compound, symmetry, system, functional, result
Rb2HgSe2, C2/m, -, r²SCAN, "density ρ 4.439 g/cm³; nearest-neighbor distance averaged over all atoms 2.874 Å; lattice parameter a 16.12 Å; b 5.317 Å; c-axis lattice parameter 4.625 Å; ∠(a, c) of the conventional cell 92.44 deg"
CrMn₃Re₂, R-3m, -, GGA-PBEsol, density ρ 13.91 g/cm³; nearest-neighbor distance averaged over all atoms 2.442 Å; lattice parameter a 4.651 Å; c-axis lattice parameter 11.26 Å; average distance from the Re site to its 16 nearest neighbors 2.747 Å
TiOsPb, Cmcm, -, GGA-PBEsol, density ρ 14.23 g/cm³; nearest-neighbor distance averaged over all atoms 2.714 Å; lattice parameter a 4.640 Å; b 8.051 Å; c-axis lattice parameter 5.563 Å; average distance from the Os site to its 11 nearest neighbors 2.885 Å
CrMnPt₆, P4/mmm, -, GGA-PBEsol, density ρ 18.37 g/cm³; nearest-neighbor distance averaged over all atoms 2.723 Å; lattice parameter a 3.868 Å; c-axis lattice parameter 7.718 Å; average distance from the Mn site to its 12 nearest neighbors 2.742 Å
HgMn₆S₇, I-4m2, -, r²SCAN, density ρ 3.903 g/cm³; nearest-neighbor distance averaged over all atoms 2.449 Å; lattice parameter a 4.023 Å; c-axis lattice parameter 39.67 Å; average distance from the S site to its 4 nearest neighbors 2.461 Å
CoNi₄, Immm, -, r²SCAN, density ρ 9.248 g/cm³; nearest-neighbor distance averaged over all atoms 2.441 Å; lattice parameter a 2.445 Å; b 3.523 Å; c-axis lattice parameter 12.24 Å; average distance from the Co site to its 12 nearest neighbors 2.460 Å
Rh2Ni7, Fmmm, -, GGA-PBEsol, density ρ 10.14 g/cm³; nearest-neighbor distance averaged over all atoms 2.471 Å; lattice parameter a 3.566 Å; b 10.59 Å; c-axis lattice parameter 10.70 Å; average distance from the Ni site to its 12 nearest neighbors 2.507 Å
ordered CuBS₁.₅Se₀.₅, P1, -, HSE, density ρ 4.545 g/cm³; nearest-neighbor distance averaged over all atoms 2.037 Å; lattice parameter a 5.802 Å; b 5.802 Å; c-axis lattice parameter 7.219 Å
C₆Nb₂Si₃W, P3m1, -, r²SCAN, density ρ 6.034 g/cm³; nearest-neighbor distance averaged over all atoms 1.946 Å; lattice parameter a 3.190 Å; c-axis lattice parameter 16.43 Å; average distance from the Nb site to its 4 nearest neighbors 2.080 Å
CoMn₃Sn₂V₂, R3m, -, r²SCAN, density ρ 8.896 g/cm³; nearest-neighbor distance averaged over all atoms 2.540 Å; lattice parameter a 4.205 Å; c-axis lattice parameter 20.59 Å; average distance from the Sn site to its 8 nearest neighbors 2.575 Å
Mg₃Se₅TeZn₃, C2/m, -, r²SCAN, "density ρ 5.268 g/cm³; nearest-neighbor distance averaged over all atoms 2.608 Å; lattice parameter a 12.42 Å; b 5.477 Å; c-axis lattice parameter 7.801 Å; ∠(a, c) of the conventional cell 109.9 deg"
CdGeRb₂Se₄, I-4, I-4 order with 33% unlike pairs, HSE, density ρ 4.038 g/cm³; nearest-neighbor distance averaged over all atoms 2.652 Å; lattice parameter a 7.468 Å; c-axis lattice parameter 29.73 Å